Simulation summary

neutral Ni atom interacting with a neutral I atom in vacuum, state: lowest found, energy reference: free atoms by scalar-relativistic Hartree-Fock (remark: not checked against measurements) -> interaction energy at a separation of 1.3 Å 43.84 eV, interaction energy at a separation of 1.4 Å 28.48 eV, interaction energy at a separation of 1.5 Å 18.49 eV, interaction energy at a separation of 1.6 Å 11.89 eV, interaction energy at a separation of 1.8 Å 4.562 eV, interaction energy at a separation of 2 Å 1.206 eV
m-HfO2, Cu interstitial defect, charge 0, spin 1/2, about C1 symmetry, nucleus: O with 4 Hf at 2.12 to 2.30 Å, 2.86 Å from the atom with the most spin by DD-PBE0 on HSE06 geometries (remark: this charge is never the stable one) -> a_iso(¹⁷O) -14.4 MHz, ¹⁷O anisotropic hfi parameter (A∥ − a)/2 -7.67 MHz, ¹⁷O quadrupolar coupling constant CQ -0.45 MHz, Voronoi atomic spin population ρ 0.068 electrons
interstitial O in amorphous InGaZnO4 (cooled at 270 K/ps), at a site where it rests at charge 0 as a peroxide ion, with O bonded to Zn at 2.00 Å, In at 2.09 Å, and O bonded to In at 2.12 Å, Zn at 2.27 Å, Zn at 2.32 Å, Fermi level at the conduction band minimum, against ½O2 by DD-PBE0 (remark: a learned potential made the glass; not checked against measurements, and a related check on crystals missed; a single hole may be bound too weakly; one site in one model; includes a lasting rearrangement of the glass) -> formation energy of the defect in the -1 charge state -0.94 eV
Mo [No. 229], self-supporting film (orientation (100), thickness 1.1 nm), 7 atomic planes, ordered array of 10.1 Cl adatoms per nm² on the upper surface, at 300 K, current flow in the [001] direction by PBEsol on rescaled r2SCAN geometries (remark: not checked against measurements; the adsorbed atoms are so close that they probably repel and overlap) -> ballistic-limit G/W (chemical potential shift Δμ = -0.2 eV) 12.4 G₀/nm, ballistic-limit G/W (chemical potential shift Δμ = -0.1 eV) 12.7 G₀/nm, ballistic-limit G/W (chemical potential shift Δμ = +0.1 eV) 13.0 G₀/nm, ballistic-limit G/W (chemical potential shift Δμ = +0.2 eV) 13.1 G₀/nm
interstitial H near the interface of SiO2 on Si(110), 5.2 Å into the amorphous SiO2 from interface 2, bonded to 1 O at charge +1, bonded to 1 Si at charge -1 by r²SCAN (remark: one site in one model; one charge is only metastable; its depth differs with its charge; the same calculation in HSE06 missed its lab check) -> thermodynamic transition level ε(+1/-1) relative to the Si valence band maximum 0.95 eV
CH3N(CH3)NH adsorbed on the nitrogen-terminated (10-11) face of epsilon-phase TaN by rev-vdW-DF2 -> d(N_ads–Ta_surf), shortest 2.18 Å, maximum C-N bond length within the adsorbate 1.49 Å, intra-adsorbate N–N bond length 1.47 Å
pristine Si(001)(2×1), band of the Ge-H stretch of GeH bonded to three Si (one mode per cell) at the reacting site after the step SiH4(g) → SiH3* + H* (at neighbouring atoms of two dimers in one row (bare Ge and bare Ge)), 2.4 nm² surface cell by GGA-PBEsol (remark: not checked against measurements; the product may have lower forms) -> IR intensity per cell with the field normal to the surface 15 km/mol
rocksalt TaC, Cd substitutional on Ta by r²SCAN (remark: not checked against measurements) -> one third of the trace of the isotropic elastic dipole tensor, Tr(P)/3 (positive if the defect expands the lattice) 9.4 eV
amorphous In-Ga-Zn-O (In:Ga:Zn = 5:1:3), In atom (bonded to 6 O at 2.14 to 2.22 Å), no defects, quench #1 by HSE06 on r2SCAN geometries (remark: such values missed their lab check, which had only other elements; a learned potential made the glass) -> ¹¹⁵In NMR quadrupolar coupling parameter C_Q 120 MHz
O-terminated TiN(111) with 1 ML O on the sites of the next N layer and H on 1/3 of the O atoms, reaction O-[C5H13O2Si]* + MoCl5 → O-MoCl4* + [C5H13O2Si]Cl at a full inhibitor layer of trimethoxy(propyl)silane (bound by Si(nPr)(OMe)3 + H* → SiC5H13O2* + CH4O; 1.8 per nm²), surface cell area 1.62 nm² by rev-vdW-DF2//r2SCAN+rVV10 (remark: not checked against measurements) -> energy of the transition state with respect to the separated reactants 0.93 eV, ΔEr for forming the adsorbed products from the non-interacting reactants -0.06 eV, energy of the separated products relative to the separated reactants 0.04 eV
gas-phase dissociative electron attachment e⁻ + HfBr(NMe2) → HfBr + NMe2⁻ by CCSD(T)//ωB97X-D3(BJ) (remark: not checked against measurements; the spin-orbit correction may lower a closed shell slightly too much) -> thermodynamic threshold (T = 0 K) 3.70 eV
gas-phase dissociative ionization e⁻ + GaMe3(C2H4) → GaMe2(C2H4)⁺ + CH3 + 2 e⁻ by PBE0-D3(BJ)//ωB97X-D3(BJ) (remark: not checked against measurements) -> thermodynamic threshold (T = 0 K) 8.50 eV